With HSE06, we obtain for neutral O$_{i}$ in tetragonal ZnCd$_{6}$MgSe$_{8}$ [I$\bar{4}$m2] (supercell of 32 atoms) a calculated maximum bandgap in the neighbourhood of the Fermi energy of 1.757 eV and a calculated E$_{LUMO}$ − E$_{HOMO}$ of 1.757 eV.

Calculations on I$_{S}$ (site 2 of 3) in enargite-type copper thiophosphate (3.12% I doping) with r2SCAN yield a net spin magnetization integrated over the cell of 1 μB and a largest local spin magnetic moment μ$_{spin}$ of 0.210 μB.

Calculations on neutral Sn$_{Mg}$ (4-fold site) in monoclinic SnMg$_{4}$SiO$_{8}$ [C2/m] (28-atom supercell, referenced to the pure elements) with r2SCAN+rVV10 (remark: doubtful: it includes the strain energy of another functional's geometry) yield a ΔE$_{f}$ of 4.8 eV.

Calculations on Cd substituting for B in CsBC4N4 [C2/c] (1 in 4) with r2SCAN yield a substitution energy of 5.2 eV.

With PBEsol, we obtain for Cr4SnSe8 [F-43m] an a of 10.52 Å.

Calculations on Cd$_{Na}$ in rhombohedral sodium niobate [R3c] (1 of 8 replaced) with PBEsol yield an a of 5.485 Å, a length of lattice vector c of 13.63 Å, a ⟨d⟩ from the doped site to its 6 NNs of 2.451 Å and an atomic volume change ΔΩ/Ω$_{0}$ of -0.790 %.

With r2SCAN, we obtain for the (110) surface of HgGeSb2 [I-42d] (11.2 Å film) a valence band maximum below the vacuum level of 4.6 eV.

Calculations on cubic Pb$_{2}$SiGeO$_{6}$ [Fm$\bar{3}$m] with vdW-DF3-opt2 yield a bulk modulus B of 188 GPa.

Calculations on a sheet of ZrSn2S2Se4 [C2/m] (2 layers) with HISS yield an electron affinity χ of 5.5 eV.

Calculations on Ge$_{Al}$ in rhombohedral AlV$_{2}$ScO$_{6}$ [R3] (1 of 4 replaced) with PBEsol yield a DOS near E$_{F}$ (about ±0.4 eV) of 0.453 states/eV per atom, a spin polarization ratio near the Fermi energy of 97.96 %, a net spin magnetization integrated over the cell of 17 μB and a largest local spin magnetic moment μ$_{spin}$ of 1.695 μB.

With PET-MAD-S 1.6 (machine-learned potential), we obtain for La$_{Sr}$ in orthorhombic Ga$_{5}$Pd$_{2}$Sr [Immm] (1 of 4 replaced) a substitution energy of -0.7 eV.

With LDA, we obtain for Hf$_{Pu}$ in tetragonal Ru$_{2}$PuSi$_{2}$ [I4/mmm] (1 of 5 replaced) (remark: doubtful: it includes the strain energy of another functional's geometry) a substitution energy of -0.1 eV.

With vdW-DF-cx, we obtain for neutral v$_{Mo}$ (next to 6 S) in orthorhombic Mo$_{3}$TiS$_{6}$Se$_{2}$ [Pmm2] (supercell of 24 atoms) (remark: doubtful: the cell, or its vacuum, may be too small for this result) a DOS near E$_{F}$ (about ±0.4 eV) of 0.219 states/eV per atom.

With r2SCAN, we obtain for monoclinic Mo$_{2}$Sb$_{3}$ [C2/m] a DOS near E$_{F}$ (about ±0.2 eV) of 0.392 states/eV per atom.

Calculations on tetragonal CdY$_{5}$ [P4/mmm] with r2SCAN+SOC yield a volume per atom of 31 Å³ per atom.

Calculations on the (001) surface of perovskite VSmO$_{3}$ (slab thickness = 5.4 Å) with PBEsol+SOC yield a magnetic moment of 1.4 Bohr magnetons per atom.

Calculations on P$_{Se}$ (site 4 of 4) in a sheet of TaZr$_{3}$Se$_{8}$ (4.17% P doping) with r2SCAN yield a DOS near E$_{F}$ (about ±0.4 eV) of 0.295 states/eV per atom.

Calculations on rhombohedral Ag$_{2}$PdMg$_{4}$ [R$\bar{3}$m] with HSEsol yield a DOS near E$_{F}$ (about ±0.4 eV) of 0.283 states/eV per atom.

With PET-OMAD-S (machine-learned potential), we obtain for neutral Zn$_{Si}$ in tetragonal Zn$_{3}$LaSi [I4mm] (25-atom supercell, referenced to the pure elements) a ΔE$_{f}$ of 0.7 eV.

Calculations on the (001) surface of orthorhombic SnCaBa [Pnma] (slab thickness = 19.1 Å) with r2SCAN yield an electron affinity χ of 1.8 eV.

Calculations on Au3Cu [R-3m] with HSE06 yield a calculated bandgap of 0.0 eV. Measurements on Au3Cu (ordered L1_2, Pm-3m) find a band gap of 0 eV (metallic, no gap).

Calculations on orthorhombic Pt$_{3}$Co$_{2}$La [Cmmm] with SevenNet-0 (machine-learned potential) yield a bulk modulus B of 150 GPa.

Calculations on the (100) surface of tetragonal Ga$_{3}$RhLa [I4mm] (slab thickness = 8.6 Å) with SCAN+rVV10 yield a work function of 4.0 eV.

With r2SCAN, we obtain for Nb substituting for Re in Li2ReO3 [R-3c] (1 in 8) a DOS near E$_{F}$ (about ±0.4 eV) of 0.130 states/eV per atom, a spin polarization ratio near the Fermi energy of -58.45 %, a net spin magnetization integrated over the cell of 20 μB and a largest local spin magnetic moment μ$_{spin}$ of 1.764 μB.